Computed values

| Crystal | Space group | Method | Energy of mixing from LiZnAs and LiZnP in the P63mc structure [meV/atom] |
|---|---|---|---|
| ordered LiZnAs<sub>0.25</sub>P<sub>0.75</sub> | #8 | vdW-DF2 | 4.372 |